Compound, Symmetry, System, Functional, Valence band maximum below the vacuum level [eV], expt.
MgCdSe₂, I4̄2d, "(110) facet, 4.2 Å film", PBE0@PBE, 7.07, -
gallium(III) nitride, -, "(101̄0) facet, 5.5 Å film", DFT (PBEsol), 5.79, GaN (P63mc): ionisation energy 7.5 eV (p-type; sum of electron affinity and band gap)
NaSnP, P6₃mc, "(112̄0) facet, 5.9 Å film", TPSS, 4.18, -
MgZnSe₂, P3m1, "(112̄0) facet, 8.3 Å film", HSE06+D4, 6.69, -
CdHgSeTe, P3m1, "(11-20) surface, 4.5 Å film", DFT (PBEsol), 5.49, -
Mg₂SnBr₆, -, "neutral tin on the magnesium site in a sheet, 27-atom cell", PBEsol+D3(BJ), 6.32, -
ScGaN₂, P3m1, "(112̄0) facet, 5.0 Å film", DFT (PBE), 4.14, -
Mg₃ZnO₄, I4/mmm, "(100) facet, 10.7 Å film", DFT (PBE), 4.75, -
boron nitride, -, "2D slab, under +1.6% of biaxial strain in its plane", DFT (PBEsol), 5.95, -
TiSiC₂, P6₃mc, "(101̄0) facet, 11.2 Å film", DFT (PBE), 4.92, -
GaAl4As4Sb, R3m, "(11-20) surface, 4.1 Å film", DFT (PBE), 5.44, -
wurtzite mercuric selenide, P6₃mc, "(112̄0) facet, 4.4 Å film", DFT (PBE), 5.52, HgSe (F-43m): ionisation energy 5.8 eV (photoelectric threshold)
tin(IV) sulfide, I4̄2d, "(110) facet, 7.8 Å film", r2SCAN meta-GGA, 6.78, "SnS2 (P-3m1): ionisation energy 6.44 eV (single crystal, 300 K, slight surface contamination, possible band bending, XPS)"
YSc₂AlN₄, R3m, "(112̄0) facet, 6.4 Å film", DFT (PBE), 3.49, -
In₄GaAs₅, Imm2, "(100) facet, 4.3 Å film", SCAN, 5.32, -
CdSnO3, C2/m, "(001) surface, 7.0 Å film", LAK, 8.01, -